PBEsol predicts that the (110) chalcopyrite GaAgS2 surface (space group #122) (4.0 Å thin film) has a mean nearest-neighbour (NN) spacing of 2.264 Å, a film thickness (nucleus to nucleus) of 3.078 Å and a separation of the closest pair of atoms of 2.205 Å.
PBE gives the (10-10) NbTi2CN2 surface (space group #164) (7.9 Å thin film) a mean nearest-neighbour (NN) spacing of 2.027 Å, a film thickness (nucleus to nucleus) of 6.916 Å and a separation of the closest pair of atoms of 1.926 Å.
PBE gives the (100) D023 Al3Ti surface (9.7 Å thin film) a mean nearest-neighbour (NN) spacing of 2.750 Å, a film thickness (nucleus to nucleus) of 8.160 Å and a separation of the closest pair of atoms of 2.692 Å.
PBEsol gives the (11-20) Ga2PAs surface (space group #156) (7.8 Å thin film) a mean nearest-neighbour (NN) spacing of 2.348 Å, a film thickness (nucleus to nucleus) of 6.500 Å and a separation of the closest pair of atoms of 2.299 Å.
LDA gives the (010) surface of CdHgZnS3 (space group Imm2) (4.0 Å film) a mean nearest-neighbour (NN) spacing of 2.331 Å, a film thickness (nucleus to nucleus) of 3.022 Å and a separation of the closest pair of atoms of 2.217 Å.
PBEsol predicts that the (100) surface of PtNiSi2 (space group Pmn21) (10.5 Å film) has a mean nearest-neighbour (NN) spacing of 2.309 Å, a film thickness (nucleus to nucleus) of 8.745 Å and a separation of the closest pair of atoms of 2.214 Å.
PBEsol predicts that the (10-10) surface plane of cadmium zinc selenide CdZn2Se3 (space group #186) (3.5 Å thin film) has a mean nearest-neighbour (NN) spacing of 2.403 Å, a film thickness (nucleus to nucleus) of 2.034 Å and a separation of the closest pair of atoms of 2.364 Å.
PBE predicts that the (10-10) C14 Os2Hf surface (9.0 Å thin film) has a mean nearest-neighbour (NN) spacing of 2.641 Å, a film thickness (nucleus to nucleus) of 7.639 Å and a separation of the closest pair of atoms of 2.405 Å.
rVV10 predicts that a sheet of orthorhombic GeS (space group Pnma) (2 layers) has a mean nearest-neighbour (NN) spacing of 2.466 Å, a z_max − z_min of the atomic positions of 8.015 Å and an average interlayer spacing of 5.380 Å.
PBE predicts that the (11-20) surface plane of TaWMo intermetallic (space group #156) (11.3 Å thin film) has a mean nearest-neighbour (NN) spacing of 2.708 Å, a film thickness (nucleus to nucleus) of 9.105 Å and a separation of the closest pair of atoms of 2.661 Å.
PBEsol gives the (010) surface of Sc2InY2N5 (space group Immm) (4.7 Å film) a mean nearest-neighbour (NN) spacing of 2.204 Å, a film thickness (nucleus to nucleus) of 3.015 Å and a separation of the closest pair of atoms of 2.077 Å.
PBE gives the (100) GaIn2PAs2 surface (space group #44) (8.4 Å thin film) a mean nearest-neighbour (NN) spacing of 2.480 Å, a film thickness (nucleus to nucleus) of 6.955 Å and a separation of the closest pair of atoms of 2.368 Å.
PBEsol gives the (010) surface plane of hafnium zirconium titanium nitride HfZrTiN3 (space group #44) (4.4 Å thin film) a mean nearest-neighbour (NN) spacing of 2.140 Å, a film thickness (nucleus to nucleus) of 2.438 Å and a separation of the closest pair of atoms of 2.106 Å.
PBE gives a 2D sheet of tungsten rhenium molybdenum sulfide WReMoS6 a mean nearest-neighbour (NN) spacing of 2.406 Å, a z_max − z_min of the atomic positions of 3.118 Å, an a-axis lattice constant of 5.526 Å, an avg. distance from Mo to its 6 NNs of 2.421 Å and an avg. distance from Re to its 6 NNs of 2.402 Å.
PBEsol predicts that the (10-10) hexagonal CdTe surface (11.9 Å thin film) has a mean nearest-neighbour (NN) spacing of 2.768 Å, a film thickness (nucleus to nucleus) of 9.829 Å and a separation of the closest pair of atoms of 2.703 Å.
PBE predicts that the (110) surface plane of zirconium platinum silicide ZrPtSi2 (space group #31) (10.0 Å thin film) has a mean nearest-neighbour (NN) spacing of 2.512 Å, a film thickness (nucleus to nucleus) of 9.009 Å and a separation of the closest pair of atoms of 2.391 Å.
r2SCAN gives the (11-20) surface plane of RuPt intermetallic (space group #187) (5.5 Å thin film) a mean nearest-neighbour (NN) spacing of 2.561 Å, a film thickness (nucleus to nucleus) of 4.022 Å and a separation of the closest pair of atoms of 2.504 Å.
PBE gives the (10-10) wurtzite CdSe surface (3.8 Å thin film) a mean nearest-neighbour (NN) spacing of 2.610 Å, a film thickness (nucleus to nucleus) of 1.906 Å and a separation of the closest pair of atoms of 2.610 Å.
PBEsol gives the (0001) surface of hcp Mg (space group P63/mmc) (10.3 Å film) a mean nearest-neighbour (NN) spacing of 3.179 Å, a film thickness (nucleus to nucleus) of 7.845 Å and a separation of the closest pair of atoms of 3.179 Å.
r2SCAN predicts that the (110) TiGeSi surface (space group #22) (6.3 Å thin film) has a mean nearest-neighbour (NN) spacing of 2.457 Å, a film thickness (nucleus to nucleus) of 5.958 Å and a separation of the closest pair of atoms of 2.406 Å.
PBE gives the (111) fcc Sn surface (13.9 Å thin film) a mean nearest-neighbour (NN) spacing of 3.274 Å, a film thickness (nucleus to nucleus) of 10.77 Å and a separation of the closest pair of atoms of 3.241 Å.
PBE+D3(BJ) gives a 2D sheet of FePSe3 (space group #148) (2L) (remark: doubtful) a mean nearest-neighbour (NN) spacing of 2.284 Å, a z_max − z_min of the atomic positions of 8.618 Å and an average interlayer spacing of 5.663 Å.
r2SCAN gives the (001) Ag2CO3 surface (space group #11) (9.8 Å thin film) a mean nearest-neighbour (NN) spacing of 1.573 Å, a film thickness (nucleus to nucleus) of 8.732 Å and a separation of the closest pair of atoms of 1.275 Å.
PBE gives the (10-10) Ti2CN surface (space group #166) (5.2 Å thin film) a mean nearest-neighbour (NN) spacing of 1.953 Å, a film thickness (nucleus to nucleus) of 4.168 Å and a separation of the closest pair of atoms of 1.927 Å.